Calculated properties

With harmonic transition-state theory on RPBE//rev-vdW-DF2, we obtain for the cleavage of CH3CH2CH3* into CH3CH2CH2* and H* on Al/Cu-terminated η2-CuAl(001) (setting with b shortest and a longest) a log10 k_b (s⁻¹ per site, unit coverages) at 300 °C of 0.8 and a common logarithm of the reaction probability per molecule striking the surface from the gas at 300 °C of -16.7.